Simulation summary

Cr₂Co₅Ni₄ in C2/m, #12 by r2SCAN -> DOS(EF) 0.88 per eV per atom
HfTiMn in Amm2, #38 by r2SCAN -> DOS(EF) 0.99 per eV per atom
HfRuIrZn in F4̄3m, #216 by r2SCAN -> DOS(EF) 0.67 per eV per atom
MgWRu₂ in Fm3̄m, #225 by r2SCAN -> DOS(EF) 0.10 per eV per atom
Sr2Au3In4Bi in P-4m2 by r2SCAN -> DOS(EF) 0.32 per eV per atom
Sc₁₀Ge₃As₃ in P6̄2m, #189 by r2SCAN -> DOS(EF) 0.63 per eV per atom
Nb3In in P4/mmm by r2SCAN -> DOS(EF) 0.58 per eV per atom
Y₃Mg₃Ag₂Ga in P6̄2m, #189 by r2SCAN -> DOS(EF) 0.65 per eV per atom
Ag2PO4 in I4/mmm by r2SCAN -> DOS(EF) 0.38 per eV per atom
BaZn₂GaAl in I4̄m2, #119 by r2SCAN -> DOS(EF) 0.40 per eV per atom
Y₃Al₂Ge₄ in C2/m, #12 by r2SCAN -> DOS(EF) 0.37 per eV per atom
NiCuAu in Cmcm by r2SCAN -> DOS(EF) 0.58 per eV per atom
Pd₁₅AuBi₄ in P4/mmm, #123 by r2SCAN -> DOS(EF) 0.31 per eV per atom
TiVNi in P4/nmm, #129 by r2SCAN -> DOS(EF) 0.83 per eV per atom
Hf₂ZrSb in Cmcm, #63 by r2SCAN -> DOS(EF) 0.51 per eV per atom
LaNiAl₆ in P4/mmm, #123 by r2SCAN -> DOS(EF) 0.22 per eV per atom